First-principles data

## Mo2O2IBr3 (P1)
DFT-HSE06 results
spin polarization P close to the Fermi level: 21.84 %

## trigonal EuInAlGe$_2$ (P3m1)
WC results
spin polarization P close to the Fermi level: 80.03 %
largest on-site spin moment: 6.699 Bohr magnetons

## cubic FeGaSi (F$\bar{4}$3m), on the lattice of FeGaGe
DFT-HSE06 results
spin polarization P close to the Fermi level: -18.12 %
largest on-site spin moment: 2.224 Bohr magnetons

## cubic Ni$_7$Ag (Fm$\bar{3}$m)
DFT-PBEsol results
spin polarization P close to the Fermi level: -77.20 %
modulus of rigidity (Hill average): 88.71 GPa
modulus of elasticity (Hill average): 233.1 GPa
C11: 275.6 GPa
C12: 174.8 GPa
C44: 129.5 GPa

## hexagonal VCrIr$_3$Mn$_3$ (P$\bar{6}$m2), +2% uniaxial strain along [11-20], other dimensions held
DFT-PBEsol results
remark: doubtful
spin polarization P close to the Fermi level: -3.76 %
largest on-site spin moment: 1.368 Bohr magnetons

## tetragonal GdSnC (P4/nmm), on the lattice of GdSnO
DFT-r2SCAN results
remark: doubtful
spin polarization P close to the Fermi level: 11.85 %

## rhombohedral TiAlH$_6$ (R$\bar{3}$), on the lattice of CrAlH6
DFT-HSE06 results
spin polarization P close to the Fermi level: 100 %
largest on-site spin moment: 0.630 Bohr magnetons

## trigonal Au$_2$CrO$_2$ (P$\bar{3}$m1)
DFT (LDA) results
spin polarization P close to the Fermi level: 86.94 %
largest on-site spin moment: 2.499 Bohr magnetons

## CoPdCu2N (P4/mmm), -1.5% biaxial strain in the (001) plane
DFT-PBEsol results
spin polarization P close to the Fermi level: -63.72 %
largest on-site spin moment: 1.248 Bohr magnetons
average in-plane stress (tensile positive): -5.258 GPa